Computed values

Gd15MnO24 [C2]; r2SCAN; volume 15 Å³/atom
GdLiMg2Mo6O16 [P3m1]; r²SCANh; volume 11 Å³/atom